Simulation summary

Task: estimate the DFT (PBEsol) result for InScYN3 (space group P3m1).
Answer: lattice constant a 3.321 angstrom, lattice parameter c 7.946 angstrom, calculated density 6.362 g/cm³ and avg. NN distance r_NN 2.305 angstrom

Task: estimate the DFT (PBEsol) result for GeSi3O8 (space group P3) (+1.6% strain applied along the [0001] axis).
Answer: avg. transverse strain ε_T -0.616 %